Calculated properties

Calculations on Ca(OH)I·4H2O [P-1] with r²SCAN+rVV10 yield an electron effective mass me* at 17° from a of 0.35 mₑ, a me* at 13° from the (010) plane normal of 0.40 mₑ and an electron effective mass in a direction tilted 11 degrees from the perpendicular to the ab plane of 0.47 mₑ.

With r²SCAN+rVV10, we obtain for Pb2CdO2BrCl [Cm] an electron effective mass me* at 9° from a of 0.33 mₑ, an effective mass of electrons along the crystallographic b axis of 0.42 mₑ and an electron effective mass in a direction tilted 9 degrees from the perpendicular to the ab plane of 1.6 mₑ.

Calculations on Ra2CuO3 [Immm] with r²SCAN yield an effective mass of electrons along the crystallographic b axis of 0.37 mₑ, an electron effective mass along the c axis of 4.7 mₑ and an electron effective mass me* along the a direction of 45 mₑ.

With r²SCAN+U, we obtain for MgNiCm2O6 [R-3] a me* in the ab plane of 2.6 mₑ and an electron effective mass along the c axis of 1.7 mₑ.

With r²SCAN+rVV10, we obtain for C5H5Br2N3 [Pbcn] an electron effective mass along the c axis of 1.1 mₑ, an effective mass of electrons along the crystallographic b axis of 6.0 mₑ and an electron effective mass me* along the a direction of 11 mₑ.

Calculations on GeNF [Cmc2_1] with r²SCAN+rVV10 yield an electron effective mass me* along the a direction of 0.27 mₑ, an electron effective mass along the c axis of 0.29 mₑ and an effective mass of electrons along the crystallographic b axis of 0.75 mₑ.

With r²SCAN+U, we obtain for Ni3VSb2(PO4)6 [R3] a me* in the ab plane of 3.5 mₑ and an electron effective mass along the c axis of 18 mₑ.

With r²SCAN+rVV10, we obtain for GaCrSe3 [Cmc21] an electron effective mass me* along the a direction of 4.4 mₑ, an electron effective mass along the c axis of 7.5 mₑ and an effective mass of electrons along the crystallographic b axis of 9.0 mₑ.